r²SCAN predicts that Hf on La's site next to N on O's site in hexagonal La2O3 (P-3m1) (charge 0, at a 4-fold site of O, C3v symmetry) has a bond length N-Hf (at the defect) of 1.961 Å and a net spin moment of 0 μB.